1. tetragonal ordered Pb₂Sn₀.₂₅Si₀.₂₅Ge₀.₅ (#139): PBEsol (remark: doubtful: it includes the strain energy of another functional's geometry) energy relative to the composition-weighted average of Pb₄SiGe and Pb₄SnGe in their P4/mmm forms 0.542 meV/atom